Simulation summary

| crystal | symmetry | method | result |
|---|---|---|---|
| GeOSe | Cc, monoclinic | r2SCAN meta-GGA | theoretical direct band gap 2.74 eV |
| CmSb3O9 | Cmcm | r2SCAN meta-GGA | ⟨V_Bader⟩(Cm) 19.4 Å^3; mean Sb Bader volume 8.9 Å^3; mean O Bader volume 13.7 Å^3 |
| ScCrNbO₆ | P3̄1c, trigonal | r2SCAN+U | scandium electric field gradient (V_zz) -0.26 ×10²¹ V/m²; EFG asymmetry parameter η at the Sc site 0.00; magnitude of e²qQ/h at the Sc site 1.39 MHz; frequency of the uppermost Sc NQR line 0.298 MHz; chromium electric field gradient (V_zz) 8.91 ×10²¹ V/m²; EFG asymmetry parameter η at the Cr site 0.00 |
| Rb₂ZrO₃ | Cmcm, orthorhombic | r2SCAN meta-GGA | hole mass parallel to the c-axis 1.2 mₑ; b-axis hole mass m_h,b 2.3 mₑ; m_h* (∥ a) 37 mₑ |
| TiNbNi | Ima2, orthorhombic | r2SCAN meta-GGA | bare plasma frequency ω_pl 3.14 eV; rms band velocity at the Fermi level 2.39 ×10⁵ m/s; electrical resistivity times electron MFP 13.1 ×10⁻¹⁶ Ω m²; lowest Drude plasma frequency 3.05 eV; highest plasma frequency ω_p in any direction 3.26 eV; figure of merit ρλ along the optimal transport axis 12.8 ×10⁻¹⁶ Ω m² |
| Sr₄GaSb₄ | P4₂/nmc, tetragonal | r2SCAN+rVV10 | interband contribution to ε_2 at 0.5 eV 21; interband contribution to ε_2 at 0.75 eV 7.5; interband contribution to ε_2 at 1 eV 4.9; interband contribution to ε_2 at 1.25 eV 1.6; interband contribution to ε_2 at 1.5 eV 3.0; interband contribution to ε_2 at 2 eV 4.3 |
| MnFeF₄ | P2₁/c, monoclinic | r2SCAN+U | CBM effective mass 0.53 mₑ |
| ScTi2Ga4 | I4/mmm | r2SCAN meta-GGA | 4p orbital population per Ga atom (occupied states) 2.4; occupied Ga 4p band center relative to the Fermi level -3.15 eV |